r²SCAN gives the (001) surface of Ba2ZnO2F2 (I4/mmm) (ending in F over Ba) a surface energy γ of 0.3 J m⁻².
r2SCAN+rVV10 predicts that the (10-11) face of trigonal GeSiTe3 (P-31m, trigonal) (terminated by Te over Ge) has a surface energy γ of 0.3 J m⁻².
r²SCAN gives the (11-20) face of rhombohedral Ba3In(BO3)3 (R-3, rhombohedral) (terminated by a half-occupied layer of Ba2O2 over Ba) a surface energy γ of 0.8 J m⁻².
r2SCAN+rVV10 predicts that the (100) face of tetragonal In2TeSe4 (I4/m, tetragonal) (terminated by Se over Se and In2Te) has a surface energy γ of 0.4 J m⁻².
r²SCAN predicts that the (100) face of tetragonal MnIr8 (I4/mmm, tetragonal) (terminated by a half-occupied layer of MnIr2 over 3 Ir) has a surface energy γ of 2.9 J m⁻².
r²SCAN gives the (010) surface of Y3Co3Al (Cmcm) (ending in 2 Y over Co) a surface energy γ of 1.2 J m⁻².
r²SCAN predicts that the (22-1) face of beta-ruthenium tetraphosphide (terminated by 2 P over Ru3P8) has a surface energy γ of 1.6 J m⁻².
r²SCAN predicts that the (010) face of CrB-type ZrNi (terminated by Zr over Ni) has a surface energy γ of 1.6 J m⁻².
r2SCAN+rVV10 gives the (110) face of orthorhombic silicon diselenide (terminated by Se over Se and 2 Si) a surface energy γ of 0.1 J m⁻².
r²SCAN predicts that the (130) face of orthorhombic BaLaCuO3 (Cmcm, orthorhombic) (terminated by O over CuO2) has a surface energy γ of 0.5 J m⁻².
r²SCAN predicts that the (100) face of orthorhombic BaAl4O7 (Pnma, orthorhombic) (terminated by 2 O over BaAl2O) has a surface energy γ of 1.4 J m⁻².
r2SCAN+U+rVV10 gives the (133) face of monoclinic cesium hexachlorotungstate(V) (C2/c, monoclinic) (terminated by 2 Cl (out of CsWCl6) over CsWCl4 (out of CsWCl6) and CsWCl6) a surface energy γ of 0.2 J m⁻².
r²SCAN predicts that the (10-11) face of rhombohedral NiPt2Ag (R-3m, rhombohedral) (terminated by a half-occupied layer of Ni over Pt) has a surface energy γ of 1.8 J m⁻².
r²SCAN gives the (100) face of monoclinic In2F3 (C2/m, monoclinic) (terminated by In over F) a surface energy γ of 0.1 J m⁻².
r²SCAN gives the (0001) face of trigonal CaAl2Ge2 (P-3m1, trigonal) (terminated by a half-occupied layer of Ca over Ge) a surface energy γ of 1.0 J m⁻².
r²SCAN gives the (100) face of monoclinic LaTiF7 (P21/c, monoclinic) (terminated by F over TiF4) a surface energy γ of 0.3 J m⁻².
r²SCAN predicts that the (131) face of orthorhombic LaCoGe2 (Cmcm, orthorhombic) (terminated by Co over Ge) has a surface energy γ of 1.1 J m⁻².
r²SCAN predicts that the (100) face of skutterudite BaPt4Ge12 (terminated by a half-occupied layer of Pt over 4 Ge) has a surface energy γ of 0.9 J m⁻².
r²SCAN gives the (010) face of La4Ga2O9 cuspidine (terminated by 2 Ga over 2 O, a half-occupied layer of O, 2 O and 2 La) a surface energy γ of 1.3 J m⁻².
r²SCAN gives the (10-11) face of rhombohedral ScAuAl4Ge2 (R-3m, rhombohedral) (terminated by a half-occupied layer of Sc over Al) a surface energy γ of 1.1 J m⁻².
r²SCAN predicts that the (100) face of tetragonal CaNiGe (P4/nmm, tetragonal) (terminated by CaNiGe over CaNiGe) has a surface energy γ of 1.0 J m⁻².
r²SCAN gives the (101) surface of VGa (P4/mmm) (ending in VGa over VGa) a surface energy γ of 1.3 J m⁻².
r²SCAN gives the (100) face of monoclinic CeErS3 (P21/m, monoclinic) (terminated by S over Er (out of ErS), S (out of ErS) and CeS) a surface energy γ of 0.7 J m⁻².
r²SCAN predicts that the (11-26) face of rhombohedral ZnPtF6 (R-3, rhombohedral) (terminated by 2 F (out of 3 F) over F (out of 3 F) and ZnPt) has a surface energy γ of 0.7 J m⁻².
r2SCAN+rVV10 gives the (010) surface of Ag2HgSnSe4 (Pmn21) (ending in 2 Se over 2 Ag) a surface energy γ of 0.2 J m⁻².
r²SCAN gives the (10-11) face of hexagonal sodium arsenide (P63/mmc, hexagonal) (terminated by Na over 2 Na) a surface energy γ of 0.4 J m⁻².
r2SCAN+rVV10 gives the (001) surface of CuSb2F12 (P-1) (ending in F over F and SbF) a surface energy γ of 0.1 J m⁻².
r²SCAN gives the (110) face of monoclinic Sm2SCl4 (C2/c, monoclinic) (terminated by Cl over SmCl2) a surface energy γ of 0.4 J m⁻².
r²SCAN gives the (001) surface of SrMg4Au (Pmma) (ending in Sr over 2 Mg) a surface energy γ of 0.7 J m⁻².
r²SCAN predicts that the (11-20) face of rhombohedral Y6TeO12 (R-3, rhombohedral) (terminated by Y over O) has a surface energy γ of 1.4 J m⁻².
r²SCAN gives the (001) surface of La2NiGa10 (I4/mmm) (ending in half a plane of Ga over Ga and La) a surface energy γ of 1.3 J m⁻².
r2SCAN+rVV10 gives the (001) face of orthorhombic molybdenum ditelluride (Cmce, orthorhombic) (terminated by Te over Mo, pattern: 2 of 2 that end so) a surface energy γ of 0.2 J m⁻².